Simulation summary

Calculations on the etch step (*O)SiF3 + H2O(g) → *OH + SiF3(OH)(g) (H2O breaking the last Si-O back bond; once the site has reacted with 2 HF; the site also has a dative bond to *NH2) on amorphous Si2N2O with 1.7 NH2, 3.4 OH and 3.4 NH per nm² (at the Si that starts bonded to F at 1.64, F at 1.64, F at 1.67, N at 1.74 and O at 1.77 Å, whose 1.77 Å bond breaks, 1.18 nm² cell) with r2SCAN+rVV10 (remark: one patch of a glass that a learned potential made; one site of one small amorphous model; other bonds change too; the reference surface relaxed to a lower form; the surface is metastable, as it has a lower form) yield a ZPE correction to E_a (adsorbed state → TS) of -0.08 eV and a zero-point energy correction to the TS energy with respect to the isolated reactants of 0.01 eV. With r2SCAN+rVV10, we obtain for the ligand transfer F* + AlCl2(CH3) → Cl* + AlFCl(CH3), which hands Cl to a top Al atom (originally bonded to 2 O and 2 F) on amorphous Al₂O₃ with 7.2 F/nm² (1.11 nm² surface cell) (remark: one patch of a glass that a learned potential made; the surface is metastable, as it has a lower form) a ΔZPE of activation from the adsorbed state of 0.00 eV, a ZPE correction to the transition-state energy (vs. separated reactants) of 0.04 eV, a zero-point vibrational energy correction to the adsorption energy before reaction of 0.04 eV and a change in zero-point energy from the separated reactants to the separated products of 0.00 eV.